When the Al-Cl pair (Al on Ru's site and Cl off-centre on a vacant Ru site) in hexagonal Ru (P63/mmc) (supercell of 96 sites, pair distance 3.57 Å, ideal sites 3.79 Å apart, 2 shared host neighbours, Cl with 3 neighbouring Ru) is calculated with RPBE on rescaled r2SCAN geometries (remark: the same calculation in r2SCAN missed its lab check on indium's pairs in Cu and Ag; may include binding to the vacancy beside Cl; the interaction reaches far, so further shells and periodic images may matter), the binding energy (positive if they attract) is -0.055 eV.
When the F-S pair (F off-centre on a vacant Mo site and S on Mo's site) in cubic Mo (Im-3m) (supercell of 108 sites, pair distance 2.67 Å, ideal sites 2.73 Å apart, no shared host neighbours, F with 4 neighbouring Mo) is calculated with RPBE on rescaled r2SCAN geometries (remark: the same calculation in r2SCAN missed its lab check on indium's pairs in Cu and Ag; may include binding to the vacancy beside F), the binding energy (positive if they attract) is 1.119 eV.
We ran RPBE on rescaled r2SCAN geometries on the Mo-O pair (Mo on Al's site and interstitial O) in cubic Al (Fm-3m) (separated by 3.44 Å, 2 host atoms adjacent to both, 4 Al around O, 108-site supercell) (remark: not checked against measurements; may not be converged with the k-mesh) and found that its binding energy (positive if they attract) is -0.010 eV.